Simulation summary

When an O atom (bonded to 1 In, 1 Ga and 1 Zn; 3.36 Å from the defect) at an O vacancy (charge +2; the missing O was bonded to 2 In and 1 Ga; nearest metals Ga at 2.0 Å, Ga at 2.4 Å, In at 2.4 Å, In at 3.0 Å and Ga at 3.0 Å) in amorphous 1:3:2 indium-gallium-zinc oxide is calculated with r2SCAN (remark: not checked against measurements; a learned potential made the glass; includes a lasting rearrangement of the glass; without the cell's charged background, about 0.2 eV higher per unit of positive charge; with the core hole its sign may differ), the O 1s BE shift (initial state only) vs. mean O BE of the defect-free film is -0.35 eV and the change in the atom's initial-state O 1s binding energy on introducing the defect is 0.02 eV.